DFT results

At the DFT (r2SCAN) level, Nb₂Ni₃Zn in Fmmm, No. 69 shows a lightness (L*) of 81, a colour parameter a* of -1, a CIELAB b* of -4 and a C*ab of 4.
At the DFT (r2SCAN) level, Ca₃Cu₂Zn₇ in R3̄m, No. 166 shows a lightness (L*) of 91, a colour parameter a* of -1, a CIELAB b* of 9 and a C*ab of 9.
At the DFT (r2SCAN) level, AcAu2In2 in I4/mmm shows a lightness (L*) of 78, a colour parameter a* of 7, a CIELAB b* of -1 and a C*ab of 7.
At the DFT (r2SCAN) level, Sc₄MgAg₃ in Pmmm, No. 47 shows a lightness (L*) of 72, a colour parameter a* of 4, a CIELAB b* of 1 and a C*ab of 4.
According to DFT (r2SCAN), Zr₆PdAl in I4/mmm, No. 139 has a lightness (L*) of 82, a colour parameter a* of -1, a CIELAB b* of 8 and a C*ab of 8.
At the DFT (r2SCAN) level, Ag₄ZnAl₃ in I4/mmm, No. 139 shows a lightness (L*) of 90, a colour parameter a* of 1, a CIELAB b* of 3 and a C*ab of 4.
According to DFT (r2SCAN), SrLa₃Pt₈ in R3m, No. 160 has a lightness (L*) of 78, a colour parameter a* of 5, a CIELAB b* of 3 and a C*ab of 6.
At the DFT (r2SCAN) level, TiZn₂In in P4/mmm, No. 123 shows a lightness (L*) of 76, a colour parameter a* of -2, a CIELAB b* of 14 and a C*ab of 14.
According to DFT (r2SCAN), ScPt₂Ge in Cmcm, No. 63 has a lightness (L*) of 76, a colour parameter a* of 0.00, a CIELAB b* of -1 and a C*ab of 1.
At the DFT (r2SCAN) level, NiRhPt₂ in I4/mmm, No. 139 shows a lightness (L*) of 89, a colour parameter a* of -2, a CIELAB b* of 5 and a C*ab of 5.
According to DFT (r2SCAN), Cr₄ZnGaC₂ in P6̄m2, No. 187 has a lightness (L*) of 77, a colour parameter a* of -1, a CIELAB b* of 10 and a C*ab of 10.
At the DFT (r2SCAN) level, Sc₅Pt₂Sb in I4/mcm, No. 140 shows a lightness (L*) of 70, a colour parameter a* of 9, a CIELAB b* of 5 and a C*ab of 11.
According to DFT (r2SCAN), Sr3Ni4Cu2P6 in Immm has a lightness (L*) of 69, a colour parameter a* of 1, a CIELAB b* of 9 and a C*ab of 9.
According to DFT (r2SCAN), CaRhSi₄ in C2/m, No. 12 has a lightness (L*) of 77, a colour parameter a* of 1, a CIELAB b* of 3 and a C*ab of 3.
At the DFT (r2SCAN) level, FeNi₂ in Immm, No. 71 shows a lightness (L*) of 85, a colour parameter a* of 0.00, a CIELAB b* of 2 and a C*ab of 2.
According to DFT (r2SCAN), Fe2Ni2Cu in C2/m has a lightness (L*) of 82, a colour parameter a* of -1, a CIELAB b* of 1 and a C*ab of 1.
At the DFT (r2SCAN) level, Sc₂IrAgGa₄ in Amm2, No. 38 shows a lightness (L*) of 76, a colour parameter a* of 3, a CIELAB b* of 1 and a C*ab of 3.
At the DFT (r2SCAN) level, CsCl-type IrAl shows a lightness (L*) of 72, a colour parameter a* of 3, a CIELAB b* of 4 and a C*ab of 5.
At the DFT (r2SCAN) level, Ti3RuCu2 in P4/mmm shows a lightness (L*) of 75, a colour parameter a* of 1, a CIELAB b* of 2 and a C*ab of 2.
At the DFT (r2SCAN) level, Mg₆GaSn₂ in Immm, No. 71 shows a lightness (L*) of 77, a colour parameter a* of -2, a CIELAB b* of -16 and a C*ab of 16.
At the DFT (r2SCAN) level, Ba4PtCu3 in Pmm2 shows a lightness (L*) of 73, a colour parameter a* of 3, a CIELAB b* of 4 and a C*ab of 5.
According to DFT (r2SCAN), CaMg₂Ga₁₀ in Fmmm, No. 69 has a lightness (L*) of 91, a colour parameter a* of 0.00, a CIELAB b* of -1 and a C*ab of 1.
According to DFT (r2SCAN), ZrMnC in P6̄2m, No. 189 has a lightness (L*) of 79, a colour parameter a* of -2, a CIELAB b* of 8 and a C*ab of 8.
According to DFT (r2SCAN), Pd₇Cu in Fm3̄m, No. 225 has a lightness (L*) of 87, a colour parameter a* of 1, a CIELAB b* of 3 and a C*ab of 3.